Simulation summary

LaNaSeTe in R-3m was studied in DFT (r2SCAN) (remark: without LO-TO splitting), where its highest Γ-point phonon frequency equals 185 cm-1.
Within DFT (PBEsol), CGe2Si2Sn in I-4m2 is found to have an atomic volume of 19 Å³/atom.
Cs2I6KLa in R3 was studied in DFT (r2SCAN) (remark: doubtful), where its hole eff. mass (directional harmonic avg.) equals 3.774 m0.
LaO4Rb2Y in P2/m was studied in hybrid DFT (HSE06), where its enthalpy of formation equals -2.7 eV per atom.
Within DFT (PBEsol), Ca2La4NOPb2 in I4/mmm (in the Ca2La4Sn2ON lattice) is found to have a density of states N(E) averaged over approximately EF ± 0.2 eV of 0.648 states/eV per atom.
Within AM05, BiCoZr in F-43m (+2% [110] uniaxial strain) is found to have a strain energy of 3.757 meV/atom and an applied uniaxial stress (σ > 0 for tension) of 3.164 GPa.
Within PBEsol on HSE06 bands with spin–orbit coupling, BeO2Zn in I-42d is found to have a μn (directional avg., T = 300 K) of 179.4 cm²/Vs, an electron mobility perpendicular to the c axis at 300 K of 191.4 cm²/Vs, a c-axis electron mobility at 300 K of 155.4 cm²/Vs, an average in-plane electron mobility at 300 K (strain plane) of 173.4 cm²/Vs and an electron mobility perpendicular to the strained plane at 300 K of 191.4 cm²/Vs.
Within DFT (r2SCAN), CsLuO2 in R-3m (in the CsLaO2 lattice) is found to have a calculated minimum direct band gap of 2.889 eV.
LiNb3O8 in Cm was studied in SevenNet-0 (machine-learned potential), where its enthalpy of formation equals -2.5 eV per atom.
NiNbP2 in P63/mmc was studied in DFT (r2SCAN), where its density of states N(E) averaged over approximately EF ± 0.2 eV equals 0.394 states/eV per atom.
Al3MnRh2 in P4/mmm (+1.5% isotropic strain within the (001) plane) was studied in DFT (PBEsol) (remark: without LO-TO splitting), where its highest Γ-point phonon frequency equals 401 cm-1.
As2CdIn in P2/m was studied in BEEF-vdW, where its density of states N(E) averaged over approximately EF ± 0.2 eV equals 0.423 states/eV per atom and its mean magnitude of the group velocity on the Fermi surface equals 6.573 10⁵ m/s.